Computed values

bare Co(0001), ordered monolayer of the phosphonic acid C11H23O3P (R-PO(OH)2 → RPO3H* + ½ H2, R = undec-10-enyl), 4.76 molecules per nm², 1 per cell | r2SCAN+rVV10 on rev-vdW-DF2 geometries (remark: not checked against measurements; uncertain by about 0.2 μB) | change in the ferromagnetic slab's spin moment on coating: 0.3 μB per molecule